Calculated properties

GGA-PBEsol run on ZrSnGeSiO₈ (Imm2) (remark: doubtful: the cell and its end members may not have kept one structure) finished: enthalpy of mixing ΔH_mix from the Imm2 end members Sn₂GeSiO₈ and Zr₂GeSiO₈ = 9.354 meV/atom